Q: What does r2SCAN meta-GGA give for N2SSbTi4 [P-6m2, #187]?
A: The CIELAB lightness L* is 79, the CIELAB a* is 0.00, the colour coordinate b* is 4 and the colour coordinate C* (CIELAB) is 4.

Q: What does r2SCAN meta-GGA give for Ti3In2Ga [Cmmm]?
A: The avg. Bader vol. (Ti) is 13.3 Å3, the avg. Bader vol. (In) is 23.4 Å3 and the avg. Bader vol. (Ga) is 20.7 Å3.

Q: What does r2SCAN meta-GGA give for Pd2Cu2Ag2Au intermetallic [C2/m, #12]?
A: The interband ε2 averaged over 800–2500 nm is 27.

Task: estimate the r2SCAN meta-GGA result for BaRh2In2 intermetallic [C2/m, #12].
Answer: Ba 5d contribution to N(EF) in states per eV per Ba atom 0.18, Rh 4d contribution to N(EF) in states per eV per Rh atom 0.38, In 5s contribution to N(EF) in states per eV per In atom 0.036 and In 5p contribution to N(EF) in states per eV per In atom 0.23

Q: What does r2SCAN+rVV10 give for sodium strontium protactinium telluride (Na3Sr2PaTe6) [C2/m, #12]?
A: The barycentre of the filled part of the Te 5p band referenced to the valence band edge Ev is -1.20 eV.

Q: What does r2SCAN+rVV10 give for C10H12BrNO3 [P21, #4]?
A: The Br quadrupolar coupling constant CQ (absolute value) is 548 MHz and the highest-frequency Br NQR line is 275 MHz.

Task: estimate the r2SCAN meta-GGA result for Sr3Ca4Ag4 intermetallic [Immm, #71].
Answer: volume-specific absorption cross-section σ_abs/V of a small sphere in H₂O (400–700 nm) 59 μm²/μm³ and volume-specific absorption cross-section σ_abs/V of a small sphere in H₂O (700–1350 nm) 4.9 μm²/μm³

Q: What does r2SCAN meta-GGA give for Hf2Ga2Al intermetallic [Fdd2, #43]?
A: The K0 is 130 GPa.